Simulation summary

compound & symmetry & case & theory & remark & result \\
\hline
gas-phase dissociative ionization e⁻ + Bi(OMe)2 → Bi(OMe) + OCH3⁺ (rearranged) + 2 e⁻ & - & - & ωB97M-V//ωB97X-D3(BJ) & not checked against measurements & thermochemical threshold E$_{th}$(0 K) 9.35 eV \\
α-quartz SiO2 & P3221 & Ga on Si's site next to S on O's site, charge +1 & r2SCAN & - & Bader partial charge q on one oxygen atom lying 3.3 Å from the defect center -1.63 e; Bader partial charge q on one oxygen atom lying 3.4 Å from the defect center -1.62 e; Bader partial charge q on one silicon atom lying 3.7 Å from the defect center 3.25 e; O Bader charge averaged over 2 atoms located 4.0 Å from the center of the defect -1.62 e; Bader partial charge q on one silicon atom lying 4.2 Å from the defect center 3.25 e; Bader partial charge q on one oxygen atom lying 4.2 Å from the defect center -1.63 e \\
B2H6 adsorbed on amorphous HfO2 with 6.7 OH per nm² & - & coverage 0.84 per nm², intact & RPBE-D3//r2SCAN+rVV10 & not checked against measurements; one small patch, and a learned potential made the glass & energy of adsorption, negative when adsorption is favorable -0.56 eV \\
short-circuited metal-ferroelectric-metal capacitor of P4mm PbTiO$_3$(001) with RuO$_2$-terminated SrRuO$_3$(001) as the metal & - & 17 cation planes thick, ending in PbO, cubic perovskite SrRuO3 strained to fit the film, abrupt single-domain model, with Ba in place of all the outermost cations at its top interface & r2SCAN+rVV10 & not checked against measurements & [E(P↑) − E(P↓)]/A -0.03 J/m^2 \\
amorphous indium gallium zinc oxide with an atomic ratio of In:Ga:Zn = 2:1:1 & - & O atom (bonded to 2 In and 2 Zn; 3.97 Å from the defect) at an O vacancy (charge 0; the missing O was bonded to 1 Ga and 2 Zn; nearest metals Ga at 1.6 Å, Zn at 1.6 Å, Zn at 2.8 Å, Zn at 3.0 Å and Zn at 3.3 Å) & LAK on r2SCAN geometries & such values missed their lab check; a learned potential made the glass & ¹⁷O quadrupolar coupling constant C_Q 1.67 MHz \\
β-Si$_3$N$_4$(0001) substrate with reactive-site densities of 6.0 NH$_2$/nm² and 6.0 NH/nm² & - & reaction N-H* + SiH(NMe2)3 → N-Si(NMe2)3* + H2 (first ligand exchange), surface supercell of 1.50 nm² & r2SCAN+rVV10 & not checked against measurements; includes a rearrangement after desorption & E$_{des}$ of the gaseous product -0.54 eV \\
monolayer puckered SnS (free-standing) containing Sn_S & - & - & HSE06 & a further charge may be stable & equilibrium charge state at midgap 0.00 e; most positive stable charge state 2 e; lower end of the range of stable charges -2 e \\
Hf(OiPr)4 adsorbed on Si(100)-(2×1), with one OH and one H on each dimer, and every OH on the same side of the row & - & coverage 0.42 × 10¹⁴ cm⁻², molecular state & RPBE-D3//r2SCAN+rVV10 & not checked against measurements; counts from the monomer, though the vapour can be largely dimers & energy of adsorption, negative when adsorption is favorable -1.16 eV \\
gas-phase dissociative electron attachment e⁻ + AlMe3(SMe2) → AlMe2(SMe2)⁻ + CH3 & - & - & PBE0-D3(BJ)//ωB97X-D3(BJ) & not checked against measurements; a ground state's spin is unsure & thermochemical threshold E$_{th}$(0 K) 3.16 eV \\
rutile TiO$_2$ with 1 Ti replaced by Al and 1 by P in a supercell of 8 formula units & - & energetically most favorable arrangement found, no external stress, P1 space group, axes of the rutile parent cell with a ≤ b, single-domain fixed-cell response at 0 K & LDA & the same calculation in r2SCAN+rVV10 missed its lab check; the cell is polar, so this may be a frozen ferroelectric's response; undoped rutile TiO2 comes out much too soft & smallest principal static dielectric constant ε$_s$,min 26.1; principal static dielectric constant ε$_2$ (ε$_1$ ≤ ε$_2$ ≤ ε$_3$) 47.0; largest principal static dielectric constant 52.2 \\
clean Au(111) & - & etch step CHF3(g) → CHF2 (on 1 Au) + F (on 2 Au) (CHF3 breaking its C-F bond), cell area 1.16 nm² & RPBE//r2SCAN+rVV10 & not checked against measurements; a structure isn't fully relaxed & E$_a$ from the adsorbed state 2.96 eV; E$_{TS}$ relative to the separated reactants 3.09 eV; reverse activation energy 0.90 eV; overall barrier (largest rise from any state to a later one) 3.09 eV \\
Pd3/Mo(110) & - & lowest-lying isomer found, unreacted with the support & PBEsol & the same calculation in r2SCAN+rVV10 missed its lab check & island binding energy per atom with respect to well-separated adatoms (> 0 if bound) 0.12 eV; energy to remove one atom from the cluster as an isolated adatom 0.21 eV; energy per metal atom referenced to the bulk phase of the metal -0.49 eV; average binding energy per atom of the supported cluster, free-atom reference (positive = bound) 4.93 eV \\
alpha-aluminum(III) oxide & R$\bar{3}$c & complex formed by substitutional N on the O site and an Al-site vacancy, charge -3, spin 1/2, about C1 symmetry, nucleus: O with 4 Al at 1.83 to 1.97 Å, 2.67 Å from the atom with the most spin & PBEsol on HSE06 geometries & - & Fermi contact hyperfine coupling a$_{iso}$ of ¹⁷O -7.29 MHz; ¹⁷O dipolar hyperfine coupling T (A∥ = a$_{iso}$ + 2T) -3.47 MHz; C$_Q$(¹⁷O) 2.05 MHz; Voronoi spin population of the atom 0.020 electrons \\
Cu2O(100) with 5.6 bridging OH per nm² (a model of copper's native oxide) & - & reaction C6H11O* + H2O → C6H12O + OH* at a full inhibitor layer of 3-hexyne (bound by hexyne + H* → C6H11*; 2.8 per nm²), 1.43 nm² cell, gas at 10 Pa & transition-state theory on r2SCAN+rVV10 & this method missed its lab check on layers' densities and losses; the adsorbed and transition states count from slightly different forms of the surface; the reference surface relaxed to a lower form & Arrhenius parameter E$_a$ for the rate constant from the adsorbed state at 250 °C 0.82 eV; log₁₀ of the Arrhenius prefactor for the surface reaction starting from the adsorbed state, in s⁻¹, at 250 °C 12.0; log k (base 10, k in s⁻¹) for the surface reaction from the adsorbed state at 250 °C 4.1 \\
Si-terminated bare CoSi$_2$(111) surface (outermost trilayer Si-Co-Si) & - & surface Si atom (bonded to 3 Co and Si, and to O of the adsorbate; 0.1 Å above the adsorbate-free surface's top heavy atom) beside intact adsorbed Co(CO)3(NO), coverage = 0.91/nm2 & r2SCAN on r2SCAN+rVV10 geometries & at best metastable, as a reacted form is lower & Bader atomic charge q(Si) in the electronic ground state 1.09 e; Si Bader charge (core-hole state, incl. hole charge) 0.32 e \\
V_O defect in the interface region of a-ZrO$_2$ on a-Al$_2$O$_3$ & - & a-Al$_2$O$_3$ side, 3.0 Å from interface 1, site with 3 Al nearest neighbors & HISS & one site in one model; a metastable level in HSE06; the same calculation in HSE06 missed its lab check & +1/0 CTL referenced to the VBM of amorphous ZrO$_2$ 4.69 eV \\
Ag & Fm-3m & free-standing 1.16 nm thick (110) film, 8 atomic layers, 300 K, current along [1-10] & PBEsol + non-self-consistent spin-orbit coupling on rescaled r2SCAN geometries & not checked against measurements & ballistic conductance per unit width at E − E$_F$ = -0.2 eV 13.6 G₀/nm; ballistic conductance per unit width at E − E$_F$ = -0.1 eV 14.2 G₀/nm; ballistic conductance per unit width at E − E$_F$ = +0.1 eV 14.3 G₀/nm; ballistic conductance per unit width at E − E$_F$ = +0.2 eV 14.0 G₀/nm \\
the gas-phase dissociation GeFCl3 → GeFCl2 + Cl & - & - & PBE0-D3(BJ)//ωB97X-D3(BJ) & not checked against measurements & energy required to break the bond at T = 0 K 3.79 eV \\
rutile titanium(IV) oxide & P4$_2$/mnm & substitutional Al on the Ti site, charge +1, spin 1, about Cs symmetry, nucleus: Al with 6 O at 1.87 to 1.95 Å, part of the defect, 1.95 Å from the atom with the most spin & r2SCAN on HSE06 geometries & - & Voronoi spin population of the atom -0.014 electrons \\
hydroxylated m-ZrO$_2$($\bar{1}$11) with 4.5 bridging OH/nm² & - & reaction AcOH → OAc* + H* (by O-H scission; AcOH = acetic acid), supercell area of 1.33 nm² & rev-vdW-DF2//r2SCAN+rVV10 & not checked against measurements & E(adsorbed products) − E(separated reactants) -1.24 eV \\
initially bare AlN(10$\bar{1}$0) after substitution of 2.2 N per nm², each by 3 Cl & - & cell area 0.93 nm² & r2SCAN+rVV10 & - & mean net atomic charge (Bader) of added Cl with 2 Al neighbours -0.86 e; mean Cl-Al bond distance for added Cl coordinated to 2 Al 2.312 Å \\
the aqueous equilibrium [Pb(H2O)6]²⁺ + C2H3O2⁻ ⇌ [Pb(C2H3O2)(H2O)3]⁺ + 3 H2O & - & ligand, in any protonation state: acetate & r2SCAN-D4/SMD//B3LYP-D4 with 12 explicit outer waters & the same calculation in ωB97M-V/SMD missed its lab check; the method's mean absolute error on like measurements is 1.9 log units & log10 of the complex formation constant at 25 °C 2.6 \\
Ni-terminated δ-Ni$_2$Si(100) with S substituted for one first-layer Ni atom & - & unit cell with b < a < c, S leaves the site during geometry optimization & RPBE on rescaled rev-vdW-DF2 geometries & the same calculation in rev-vdW-DF2 missed its lab check on pure metals; run without spin, though it may be magnetic; metastable, as the impurity lies lower away from the site & impurity segregation energy, E(this site) − E(same site type 4.4 Å deep) -3.66 eV \\
Sc adatom on a freestanding h-BN monolayer & - & - & r2SCAN+rVV10 & the electrons may not be bound; the conduction band edge is a weakly bound state; such values missed their lab check & (0/-1) defect level below the bottom of the conduction band 0.29 eV \\